First-principles data

Crystal	System	Method	Remark	Result
amorphous mixed oxide of indium, gallium and zinc in the atomic proportions 2:2:1	In atom (bonded to 5 O at 2.06 to 2.21 Å), defect-free quenched configuration #1	HSE06 on r2SCAN geometries	such values missed their lab check, which had only other elements; a learned potential made the glass	QCC C_Q for In-115 -227 MHz
gaseous NCl2Br	name: bromodichloroamine	binary-encounter-Bethe (BEB) theory on Hartree-Fock orbitals with an ωB97M-V threshold	not checked against measurements	total electron ionization cross section at 100 eV 11.1 Å²; total electron ionization cross section at 200 eV 8.63 Å²; total electron ionization cross section at 500 eV 4.99 Å²; total electron ionization cross section at 1000 eV 3.00 Å²
C in place of one Si atom 4.9 Å below the Ni/Si-terminated NiSi(111) surface	axes b < a < c	rev-vdW-DF2	-	h_C above the clean-surface top atomic plane -5.09 Å; distance of C from the ideal lattice position 0.26 Å; nearest-neighbor C–Ni distance 1.95 Å; Bader charge on C -0.68 e; maximum relaxation distance of any host atom 0.47 Å
zincblende GaN with 8.33% Dy cation substitution	σ = 0, single SQS configuration, Ga₄₄Dy₄N₄₈	r2SCAN+rVV10	-	mean Bader net atomic charge on gallium 1.64 e; mean Bader net atomic charge on dysprosium 1.89 e; mean Bader net atomic charge on nitrogen -1.66 e